Compound & Space group & System & Method & Remark & Result \\
\hline
SnS2 & P-3m1 & cleavage on the (0001) plane, 1T polytype, cut between atomic planes 3.03 Å apart, with S outermost on both sides & r2SCAN+rVV10 & not checked against measurements & ideal work of separation to form two surfaces relaxed with (1×1) periodicity 0.280 J m-2; unrelaxed cleavage energy (total for both faces) 0.280 J m-2; critical cleavage stress σ$_{c}$ for rigid separation 1.29 GPa; separation δ at maximum traction 0.8 Å \\
pristine platinum (111) substrate & - & surface Pt atom (bonded to 9 Pt, and to O of the adsorbate; level with the adsorbate-free surface's top heavy atom; one of 2 alike) beside the adsorbed product of the step H2O → OH* + H* (H2O dissociates at a bond to H), at a coverage of 0.94/nm² & RPBE ΔSCF on r2SCAN+rVV10 geometries & the program warned about the relaxation's electronic state; the product may have lower forms & Pt 4f7/2 core-level binding energy (CLBE, Fermi-level reference, aligned to one measured peak) 71.07 eV; ΔE$_{B}$(Pt 4f7/2) relative to the substrate line 0.01 eV \\
cleavage of the Si–N bond of the silicon nitride cluster model SiF$_{3}$-N(SiH$_{3}$)$_{2}$ by H$_{3}$PO$_{4}$ in aqueous solution & - & no additional explicit H2O molecules, 1 mol/L etchant, associative route & ωB97M-V/C-PCM//B3LYP-D4 & this method missed its lab check; the change with temperature is unreliable; ωB97M-V's Si-N barriers are far below those from measured etch rates & log10 of the Eyring rate constant per bond (s⁻¹) at 80 °C and 1 M etchant 4.8; log10 of the Eyring rate constant per bond (s⁻¹) at 160 °C and 1 M etchant 4.6 \\
O absorbed interstitially beneath the N-terminated (10$\bar{1}$1) surface of ε-phase TaN & - & least strongly bound atom of the O adlayer (4.8 nm⁻², 4 per cell), lowest-energy site at a depth of up to 2.15 Å, other adatoms remaining on the surface & rev-vdW-DF2 & metastable, as a structure with another adatom moved lies lower & vertical position of O above the clean surface's outermost atoms -2.69 Å; shortest O–Ta distance 2.00 Å; shortest O–N distance 2.36 Å; shortest distance from this oxygen atom to another oxygen atom of the layer 4.36 Å; O Bader charge -1.17 e \\
(2×1)-reconstructed Si(100) surface with one Si–OH and one Si–H per dimer, all Si–OH on the same side of the row & - & S atom (in COS; bonded to C) of reacted COS (inserted into a surface Si-Si bond), at a coverage of 0.85/nm² & PBEsol ΔSCF on r2SCAN+rVV10 geometries & not checked against measurements; the surface is metastable, as it has a lower form; other products may be lower; less sure, as electrons probably drifted into a level that the hole pulls down & ΔBE(S 2p3/2) vs. S bonded to C in COS(g) -4.50 eV \\
ordered Hf$_{0.5}$Zr$_{0.5}$O$_{2}$ & Pc, No. 7 & substitutional Fe on the Hf site (FeHf), polar orthorhombic phase, Hf and Zr in alternate (001) planes, charge +1, spin 5/2, about C1 symmetry, nucleus: O with 2 Hf at 2.02 to 2.21 Å and 1 Zr at 2.16 Å, 4.0 Å from the atom with the most spin & HSE06 hybrid DFT & a lower, rearranged state exists & oxygen-17 hyperfine interaction tensor eigenvalue closest to zero -0.19 MHz; ¹⁷O A-tensor eigenvalue of intermediate magnitude -0.28 MHz; ¹⁷O principal hyperfine coupling constant (largest in magnitude) -8.13 MHz; core spin-polarisation contribution to A$_{iso}$(¹⁷O) 2.12 MHz \\
an O vacancy near the interface of orthorhombic HfO2(100) on amorphous SiO2 & - & 0.6 Å into the amorphous SiO2 from interface 1, at a site bonded to 1 Hf + 1 Si & HSE06 hybrid DFT & one site in one model; this method missed its lab check & ε(+2/0) above the valence band of orthorhombic-phase HfO$_{2}$ 3.45 eV; trap depth ε(+2/0) below the o-HfO$_{2}$ CBM 2.58 eV; Fermi level above the amorphous SiO$_{2}$ VBM at which charge states +2 and 0 have equal formation energy 4.00 eV; depth of the (+2/0) defect level below the conduction band edge of amorphous SiO$_{2}$ 3.47 eV \\
cubic Y2O3 & Ia-3 & Al on Y's site next to Al on Y's site, charge +1, spin 1/2, on the Y site with 6 O at a mean 2.28 Å and the Y site with 6 O at a mean 2.28 Å, about C1 symmetry, nucleus: O with 1 Al at 1.85 Å and 3 Y at 2.34 to 2.38 Å, 2.48 Å from the atom with the most spin & HSE06 hybrid DFT & a lower, rearranged state exists & ¹⁷O isotropic hyperfine coupling constant -24.9 MHz; axial component of the ¹⁷O hyperfine tensor, (A∥ − A$_{iso}$)/2 -16.8 MHz; ¹⁷O NQCC -1.46 MHz; EFG asymmetry parameter η 0.31; Voronoi spin population of the atom 0.096 electrons; N$_{s}$↑ − N$_{s}$↓ in the atom's PAW sphere 0.004 electrons \\
germanium (100) surface, initially bare with p(2×2) buckled dimers, with 6.3 × 10¹⁴ I atoms/cm² adsorbed & - & removal of one surface atom as GeI4(g), periodic surface cell, 1.28 nm² in area & HSE06//r2SCAN+rVV10 & not checked against measurements; an upper bound & energy cost of removal at the easiest site found, with any ligands abstracted from the surface 3.66 eV \\
OH-covered wurtzite ZnO(0001) with 5.6 bridging OH groups per nm² & - & reaction O-ZnEt* + H2O2 → O-Zn(OEt)* + H2O (oxidant's insertion; following O-H* + ZnEt2 → O-ZnEt* + C2H6; the grafted Zn is bonded to one O and one OH of the surface), slab model with a 1.08 nm² lateral cell & RPBE//r2SCAN+rVV10 & not checked against measurements; other bonds change too; the polar slab has an unscreened field & ΔE$_{rxn}$ from the separated reactants to the separated products -3.27 eV; E(adsorbed products) − E(separated reactants), before desorption -3.96 eV; E$_{des}$ of the gaseous product 0.69 eV \\
elementary step cyclo[C(O)CCH$_{2}$CHCCCH$_{2}$CH$_{2}$]* → cyclo[CCCH$_{2}$CH$_{2}$CCCH$_{2}$CH]* + O* on the Ir(100) surface & - & - & rev-vdW-DF2 & not checked against measurements & energy of reaction with all species adsorbed separately 0.07 eV \\
Al(N(CH$_{3}$)$_{2}$)2Cp/NiAl(100) (Al-terminated) & - & - & r2SCAN+rVV10//rev-vdW-DF2 & the same calculation in rev-vdW-DF2 missed its lab check on binding energies; an adsorbate's ring lies on the surface, and has nearly left its metal & ΔG of adsorption at 200 °C and a pressure of 10 Pa, harmonic adsorbate model -2.74 eV; ΔG of adsorption at 300 °C and a pressure of 10 Pa, harmonic adsorbate model -2.35 eV; ΔG of adsorption at 400 °C and a pressure of 10 Pa, harmonic adsorbate model -1.97 eV \\
amorphous Ga2O3 & - & O atom (bonded to 3 Ga; 3.14 Å from the defect) at an O vacancy holding one H (charge -1; as H on metal; the missing O was bonded to 3 Ga; nearest metals Ga at 1.5 Å, Ga at 1.8 Å, Ga at 2.2 Å, Ga at 3.3 Å and Ga at 3.4 Å) & r2SCAN meta-GGA & not checked against measurements; a learned potential made the glass; metals trap two of the electrons; without the cell's charged background, about 0.2 eV higher per unit of positive charge; with the core hole its sign may differ & initial-state O 1s binding energy relative to the average for oxygen in the defect-free film -0.27 eV; O 1s binding energy shift in the initial-state approximation, relative to the same atom without the defect -0.12 eV \\
a 3-atom Ta cluster on bare β-Si3N4(0001) & - & lowest form found, unreacted with the surface & r2SCAN+rVV10 & this method missed its lab check; rests on an intact structure that is metastable against reacting with the surface; the surface is metastable, as it has a lower form & excess energy per atom relative to the bulk metal 0.63 eV; average binding energy per atom of the supported cluster, free-atom reference (positive = bound) 7.68 eV \\
pristine TiN(100) after an uptake of 8.4 O atoms nm⁻² & - & recoil ejection of TiO from the surface, outward normal kick, whole TiO moiety with shared ligands, anchored by 1 Ti-N, 3 Ti-O and 1 O-Ti bonds, Ti 0.25 Å below the highest atom, 0.71 nm² cell, 0 K & r2SCAN meta-GGA & - & Ti–N internuclear separation for the bond holding it to the surface before the recoil is applied 1.92 Å; mean titanium-oxygen bond length to the surface before the kick 1.95 Å; O–Ti internuclear separation for the bond holding it to the surface before the recoil is applied 1.79 Å; intragroup Ti-O bond length before the kick 1.89 Å; total Bader charge of the group before recoil 1.09 e; net Bader charge of the kicked titanium atom prior to recoil 2.17 e \\
first intermediate on the reaction profile for In-N bond breaking in water with H$_{3}$PO$_{4}$ as the etchant (InN represented by the InCl$_{2}$(H$_{2}$O)-NHIn(OH)$_{2}$(H$_{2}$O) cluster) & - & 3 further explicit waters, etchant at 1 mol/L, a path on which the metal first binds the new group; at this point: with the bond whole and a new group other than water on the metal & ωB97M-V/SMD//B3LYP-D4 & - & WBI(In–N_leaving) 0.43; IAO partial charge of the central In 1.29 e; intrinsic atomic orbital (IAO) charge of the departing nitrogen -1.00 e \\
alpha-Al$_{2}$O$_{3}$ & - & Bi replacing Al, μ$_{tot}$(q = +1) = 1 μB, μ$_{tot}$(q = 0) = 0 μB & r2SCAN meta-GGA & this method missed its lab check & transition level ε(+/0) measured from the VBM 2.06 eV; transition level ε(+/0) measured down from the CBM 5.09 eV \\
amorphous 2:1:2 indium-gallium-zinc oxide & - & O atom (bonded to 2 Ga and 1 Zn at 1.83 to 1.96 Å), quenched sample no. 7, free of defects & HSE06 on r2SCAN geometries & such values missed their lab check; a learned potential made the glass & ¹⁷O quadrupolar coupling constant C_Q 5.10 MHz \\
intermediate of the gas-phase silylation Ir(hfac)(CO)2 + Si2H6 → Ir(SiH3)(CO)2 + SiH3OC(CF3)(CHC(CF3)(O)) & - & singlet, whose only reacting bonds are the old Ir-O and the new Ir-Si; hfac: hexafluoroacetylacetonate & PBE0-D3(BJ)//ωB97X-D3(BJ) & not checked against measurements & ΔH(298 K) relative to separated reactants -67.6 kJ mol⁻¹ \\
HfO2/SiO2 on Si0.75Ge0.25(001) strained to Si & - & Si atom (bonded to 3 Si at 2.31 to 2.33 Å and 1 Ge at 2.37 Å; 4.0 Å from the defect's centre; 6.0 Å into the Si0.75Ge0.25 from the Si0.75Ge0.25/SiO2 interface at the channel's upper face) at C on Si's site with added H (charge 0; spin moment 1 μB; 3.1 Å into the Si0.75Ge0.25 from the Si0.75Ge0.25/SiO2 interface at the channel's upper face) in a stack & PBEsol ΔSCF on HSE06 geometries & atoms' shifts narrowly missed their lab check; one small model of the interface; the alloy is an ordered stand-in; the frozen core made Si's shifts 12% too large in test molecules & initial-state Si 2p CLS vs. the mean line of the defect-free Si$_{0.75}$Ge$_{0.25}$ interior -0.15 eV; contribution of final-state effects to the silicon 2p XPS peak shift from the mean position inside the Si$_{0.75}$Ge$_{0.25}$ without the defect -0.01 eV \\
reaction Ru(tmm)(CO)3* → Ru(tmm)(CO)2* + CO* on Al-terminated RuAl(100) precovered with 1.9 tmm per nm² & - & 1.61 nm² cell, tmm: trimethylenemethane & r2SCAN+rVV10//rev-vdW-DF2 & the same calculation in rev-vdW-DF2 missed its lab check on clean surfaces' barriers; it binds differently on the clean surface & ΔE$_{TS}$ relative to the clean surface (gas-phase reference for both) -0.28 eV \\
a-In-Zn-O (cation ratio In:Zn = 2:1) & - & O atom (bonded to 3 In and 1 Zn; 3.55 Å from the defect) at an O vacancy (charge +2; the missing O was bonded to 2 In and 1 Zn; nearest metals In at 2.4 Å, Zn at 2.6 Å, In at 2.8 Å, In at 3.0 Å and In at 3.1 Å) & HSE06 on r2SCAN geometries & such values missed their lab check; a learned potential made the glass; the sign means little, as η is near 1 & ¹⁷O quadrupolar coupling constant C_Q -3.49 MHz \\
amorphous Ga-Zn oxide (Ga:Zn = 1:2) & - & Zn atom (bonded to 4 O; 2.72 Å from the defect) at interstitial H (charge -1; as a hydroxyl; nearest metals Zn at 2.5 Å, Ga at 2.5 Å, Zn at 2.6 Å, Zn at 2.7 Å and Zn at 3.0 Å) & HSE06 on r2SCAN geometries & such values missed their lab check; a learned potential made the glass; metals trap two of the electrons, and in HSE06 such forms are almost never as stable as charge +1; includes a lasting rearrangement of the glass & ⁶⁷Zn quadrupole coupling constant (C_Q) 31.3 MHz \\
polar orthorhombic (Pca21) ZrO2 with S on 6.25% of the anion sites & - & stress-free, Zr32O60S4 cell, uniform polarization reversal through the tetragonal structure & HSE06 on r2SCAN+rVV10 geometries & not checked against measurements; the tetragonal structure is distorted & polarisation switching barrier 95.5 meV per formula unit \\
Sb-substituted GaAs (F-43m, As-site dopant fraction 6.25%, dopant concentration 1.4×10²¹ cm⁻³) & - & periodic neutral impurities, r2SCAN lattice of the undoped host, spin-orbit coupling neglected & HSE06 on r2SCAN geometries & this method missed its lab check & calculated ΔE$_{g}$ on doping (host-like band edges) 0.006 eV \\
ferroelectric orthorhombic HfO$_{2}$ & - & substitutional N on the O site (NO), O site, CN = 4 (Hf), d$_{avg}$ = 2.18 Å, M = 1 μB (q = 0), 0 μB (q = -1), metastable at q = 0 & DD-r2SCAN + one-dimensional multiphonon theory with HSE06 coupling & from an extrapolated curve; depends on where the coupling is taken; such values missed their lab check badly, and real capture can be far faster & σ$_{p}$(T = 300 K) for direct multiphonon capture of a hole at a defect of charge -1 1.1e-15 cm² \\
amorphous Ga-Zn oxide (Ga:Zn = 2:1) & - & O atom (bonded to 2 Ga and 2 Zn; 2.84 Å from the defect) at an O vacancy (charge 0; the missing O was bonded to 3 Ga; nearest metals Ga at 1.5 Å, Ga at 1.9 Å, Ga at 2.2 Å, Ga at 3.1 Å and Zn at 3.4 Å) & r2SCAN meta-GGA & such values missed their lab check; a learned potential made the glass; includes a lasting rearrangement of the glass & ¹⁷O quadrupolar coupling constant C_Q 2.91 MHz; EFG asymmetry parameter η 0.88 \\
HF/H$_{3}$PO$_{4}$ attack on the Si–N bond of Si(OSiH$_{3}$)$_{2}$(NH$_{2}$)–NHSiH$_{3}$ (SiON cluster model) in water & - & explicit solvation by 3 extra waters, 1 molar etchant in preassociated form, associative channel & ωB97M-V/C-PCM//B3LYP-D4 & this method missed its lab check; probably overstates the barrier, as another protonated group would leave first; ωB97M-V's Si-N barriers are far below those from measured etch rates & free energy of activation ΔG$_{act}$ (25 °C, max. rise from reactants or any prior minimum) 74.9 kJ mol⁻¹; log10 of the pseudo-first-order Eyring rate constant per bond in s⁻¹ at 25 °C and 1 mol/L preassociated etchant -0.3 \\
amorphous 1:4:1 indium-gallium-zinc oxide & - & O atom (neighbours Ga at 1.80 Å (which has 4 O), Ga at 1.81 Å (4 O), Ga at 2.03 Å (6 O)), quenched sample no. 6, free of defects & HSE06 ΔSCF on r2SCAN geometries & not checked against measurements; a learned potential made the glass & ΔBE(O 1s) relative to the O mean in the defect-free film -0.15 eV \\
amorphous 2:3:1 indium-gallium-zinc oxide & - & O atom (bonded to 1 In and 2 Ga; 3.29 Å from the defect) at an O vacancy (charge +2; the missing O was bonded to 2 In and 2 Ga; nearest metals Ga at 2.4 Å, In at 2.5 Å, Ga at 2.6 Å, In at 2.9 Å and In at 3.6 Å) & r2SCAN meta-GGA & such values missed their lab check; a learned potential made the glass & ¹⁷O quadrupolar coupling constant C_Q 6.62 MHz; EFG asymmetry parameter η 0.25 \\
reaction Ru(Me-amd)2(CO)2* → Ru(Me-amd)(CO)2* + Me-amd* on Ru(0001) precovered with 15.7 Zn per nm² & - & 1.59 nm² cell, Me-amd: N,N'-dimethylacetamidinate & r2SCAN+rVV10//rev-vdW-DF2 & the same calculation in rev-vdW-DF2 missed its lab check on clean surfaces' barriers; DFT didn't follow the whole path & activation barrier relative to the adsorbed reactant 0.33 eV; transition-state energy referenced to the vapour-phase reactant -0.44 eV \\
diffusion of H along the Mo(110)–TiN(111) coincidence boundary, TiN being N-terminated & - & 14:13 lattice match, 0.8° rotation, strains of 0.2% and -2.7% in TiN & RPBE & the same calculation in r2SCAN missed its lab check; an idealized interface & E$_{seg}$ relative to the most stable bulk Mo site (negative = bound) -0.70 eV \\